DFT results

| Crystal | System | Method | Remark | Result |
|---|---|---|---|---|
| Na_B defect in a freestanding h-BN monolayer | - | HSE06 | such values missed their lab check | (+/0) donor level above the valence band -0.01 eV; position of the +1/0 defect transition level relative to E_vac -6.58 eV; (0/-) acceptor level above the valence band 3.29 eV; position of the 0/-1 defect transition level relative to E_vac -3.28 eV; (-/2-) double acceptor level above the valence band 5.49 eV; position of the -1/-2 defect transition level relative to E_vac -1.08 eV |
| bare Ru(0001) slab | C atom (in C5H4; bonded to 2 C, and to 3 Ru of the surface) of the adsorbed product of the step C5H5* → C5H4* + H* (earlier: Cp is adsorbed alone), 0.99 nm⁻² coverage | r2SCAN on r2SCAN+rVV10 geometries | the product may have lower forms | Bader charge on C in the ground state -0.28 e; C Bader charge (core-hole state, incl. hole charge) -1.01 e; number of electrons gained by the adsorbate on core-hole formation from Bader analysis, which overestimates the charge transfer 0.98 |
| non-crystalline InGaZnO₄ | O atom (bonded to 1 Ga and 3 Zn at 1.89 to 2.00 Å), quenched, defect-free, sample ID 6 | r2SCAN with semicore states | such values missed their lab check; a learned potential made the glass; the sign means little, as η is near 1 | C_Q(¹⁷O) 1.92 MHz |
| Si-H bond oxidation by HO₂⁻ in water (Si cluster model Si(SiH₃)₂(OH)-H) | 3 additional explicit water molecules, 1 M etchant, stepwise oxidation | PBE0-D3(BJ)/SMD//B3LYP-D4 | this method missed its lab check; the change with temperature is unreliable | log10 of the Eyring rate constant per bond (s⁻¹) at 80 °C and 1 M etchant 4.8 |